Calculated properties

At the r2SCAN+rVV10 level, monoclinic HgCdO2(100) on a monoclinic Y2SiO5(10-1) substrate shows a work of separation (WoS) of 1.18 J m⁻², a closest atomic contact across the interface of 2.18 angstrom and an interfacial dipole of 0.315 eV.

At the r2SCAN+rVV10 level, tetragonal InGaSb2(100) [zincblende (110)] on an InSe(0001) (P6_3/mmc) substrate shows a work of separation (WoS) of 0.191 J m⁻², a closest atomic contact across the interface of 3.51 angstrom and an interfacial dipole of -0.0581 eV.

At the r2SCAN+rVV10 with HSE06 band edges level, Fm-3m Cs2TeCl6(111) on P42/nmc HfO2(101) shows a valence-band offset (Cs2TeCl6 minus HfO2) of 0.925 eV and a conduction-band offset (Cs2TeCl6 minus HfO2) of -2.19 eV.

According to r2SCAN+rVV10 with HSE06 band edges, a TaN(11-20) (P-6m2)/chalcopyrite AgAlTe2(101) stack (remark: this method failed a lab check: a barrier's change between two metals on one substrate) has a Schottky barrier Φn of 1.11 eV and a Schottky barrier Φp of 0.856 eV.